| Formula | Case | Method | Remark | Quadrupole coupling C_Q of ⁶⁷Zn [MHz] | Field-gradient asymmetry η |
|---|---|---|---|---|---|
| InGaZnO4 in the amorphous state | Zn atom (with a share of the trapped electrons; neighbours O at 2.02, 2.02 and 2.03 Å; nearest metal In at 2.50 Å; 5.41 Å from the defect) at an O vacancy holding one H (charge -1; as H on metal; the missing O was bonded to 1 In and 3 Zn; nearest metals Zn at 1.7 Å, Zn at 1.9 Å, Zn at 2.6 Å, In at 3.1 Å and Ga at 3.3 Å) | LAK on r2SCAN geometries | such values missed their lab check; a learned potential made the glass; metals trap two of the electrons, and in HSE06 such forms are almost never as stable as charge +1 | 20.9 | 0.49 |